First-principles data

Compound & Space group & System & Theory & Remark & Result & experimental value \\
\hline
amorphous InGaZnO4 of low density (4.75 g/cm³) & - & O atom (neighbours Zn at 1.87 Å (which has 3 O), In at 2.09 Å (5 O), In at 2.10 Å (5 O)), defect-free, quenched sample 4 & r2SCAN ΔSCF & not checked against measurements; a learned potential made the glass & core-electron binding energy shift ΔCEBE of O 1s from the O mean in the defect-free film -0.09 eV & - \\
tetragonal (P42/nmc) Hf0.5Zr0.5O2 with Al on 12.5% of the cation sites and compensating vacancies on 3.12% of the O sites & - & clamped to the polar phase's (001) plane at 0% biaxial strain, in its own lowest orientation, one quasi-random Hf14Zr14Al4O62 cell & GGA-PBEsol & the same calculation in r2SCAN+rVV10 missed its lab check; the tetragonal cell is distorted, and is tetragonal only on average & ⟨ε^S⟩, static relative permittivity 27.1; static relative permittivity perpendicular to the film plane, strain held fixed, 4-fold axis lying in the plane 31.0; smallest principal component of the clamped static dielectric tensor 22.1; intermediate principal low-frequency dielectric constant at constant strain, ionic plus electronic 27.5; highest principal static k value at fixed strain 31.7 & - \\
gas-phase reaction HfCp2Cl2 + SiH3NHSiH3 → Hf(N(SiH3)2)CpCl2 + CpH & - & second reactant: a molecular model of an imide bridge; surface modeled: silicon nitride & transition-state theory with Eckart tunneling on ωB97M-V//ωB97X-D3(BJ) & not checked against measurements & log10 k at 100 °C (high-pressure limit, k in cm³ molecule⁻¹ s⁻¹) -34.0; log10 k at 200 °C (high-pressure limit, k in cm³ molecule⁻¹ s⁻¹) -30.4; log10 k at 300 °C (high-pressure limit, k in cm³ molecule⁻¹ s⁻¹) -27.9; log10 k at 400 °C (high-pressure limit, k in cm³ molecule⁻¹ s⁻¹) -26.1 & - \\
diamond (carbon) & - & Ni at a substitutional site, spin magnetic moments of 2 and 3 μB in charge states 0 and -1, respectively & DD-r2SCAN & the spin is unsure & (0/−) charge transition level above the VBM 2.64 eV; (0/−) charge transition level below the CBM 2.94 eV & C (diamond, Fd-3m): defect level above the valence band 3 eV (for Ni, substitutional Ni, 0/- transition (acceptor), photo-EPR) \\
gaseous nOctSH & - & name: 1-octanethiol & ωB97M-V//ωB97X-D3(BJ) & - & S 3p character of the vertically ionized orbital 89 %; C 2p character of the vertically ionized orbital 6 %; r.m.s. radius of the orbital that loses an electron on vertical ionisation 1.6 angstrom & - \\
titanium mononitride (TiN) & Fm3̄m & stretched along [221], otherwise unconstrained & r²SCAN & past the first instability in r2SCAN & lateral strain ε_lat parallel to [11̄0] at 15% axial extension -3.0 %; lateral strain ε_lat parallel to [11̄0] at 17.5% axial extension -3.3 %; lateral strain ε_lat parallel to [11̄0] at 20% axial extension -3.6 %; lateral strain ε_lat parallel to [11̄0] at 22.5% axial extension -3.8 %; lateral strain ε_lat parallel to [11̄0] at 25% axial extension -3.8 %; lateral strain ε_lat parallel to [11̄0] at 27.5% axial extension -3.7 % & - \\
amorphous In-Zn-O with In:Zn = 1:2 & - & H atom (of a hydroxyl; nearest O at 1.010 and 1.58 Å; its O has Zn at 2.02 Å (which has 4 O), In at 2.16 Å (5 O), In at 2.34 Å (6 O)) at interstitial H (charge +1; as a hydroxyl; nearest metals Zn at 2.4 Å, Zn at 2.6 Å, Zn at 2.6 Å, In at 2.7 Å and In at 2.8 Å) & HSE06 on r2SCAN geometries & such values missed their lab check, which had only other elements; a learned potential made the glass & ²H C_Q 0.170 MHz; ηQ 0.07 & - \\
the fcc Ir(111) / 4 atomic planes of fcc Al(111) / fcc Ir(111) junction & - & listed from the bottom up, strained by up to 2.5%, close-packed rows parallel, the two leads twinned & r2SCAN + Landauer transport & this method missed its lab check on sharp joins of pure metals; an idealized interface; a layer is distorted or partly rebuilt & resistance–area product (RA) 1.68 fΩ m²; average reflection probability R 75.6 %; Landauer conductance per unit area 0.4496 ×10¹⁵ S/m² & - \\
(100) surface of Si₀.₅Ge₀.₅ in the 2×1 reconstruction with one H at each end of every dimer & - & etch step (*Ge)(*GeH)(*Si)SiH + H2O(g) → (*GeH)(*Si)SiH(OH) + *GeH (H2O breaking the Si-Ge back bond), scission of the 2.40 Å bond at the Si center initially coordinated by one H (1.49 Å), one Si (2.36 Å) and two Ge (2.40, 2.45 Å), 1.22 nm² cell & r2SCAN+rVV10 & not checked against measurements; one random arrangement of the alloy & binding energy of the reactant to the surface (negative if bound) -0.26 eV; product energy relative to the separated reactants 0.06 eV; reaction energy from separated reactants to product at the most favorable site found 0.00 eV & - \\
(2×1)-reconstructed Si(100) surface with one Si–OH and one Si–H per dimer, all Si–OH on the same side of the row & - & Al atom (bonded to O and 2 C, and to O of the surface) of intact adsorbed AlMe2(OiPr), areal coverage of 0.85 per square nanometer & HSE06 ΔSCF on r2SCAN+rVV10 geometries & not checked against measurements & shift in aluminum 2p3/2 binding energy from that of aluminum bonded to O and 2 C in dimethylaluminium isopropoxide vapour -2.10 eV & - \\
wurtzite gallium(III) nitride & P6₃mc & F–vacancy defect pair (F_N–V_Ga), charge +1, spin 1, about Cs symmetry, nucleus: Ga with 4 N at 1.87 to 1.98 Å, 4.68 Å from the atom with the most spin & HSE & the ground state is unsure; the isotropic part lacks core polarization & smallest-magnitude principal value of the ⁶⁹Ga hyperfine tensor -8.93 MHz; intermediate-magnitude principal value of the ⁶⁹Ga hyperfine tensor -11.1 MHz; largest-magnitude principal value of the ⁶⁹Ga hyperfine tensor -11.3 MHz & - \\
ruthenium monosilicide (RuSi) & Pm3̄m & freestanding 1.9-nm-thick (100)-oriented thin film, thickness 13 atomic layers, two Si-terminated surfaces, T = 300 K, I ∥ [010], resolved by atomic-sphere weights & r²SCAN & - & ballistic conductance projected onto layer 7 from the top (Si), normalised to the total 2.5 % & - \\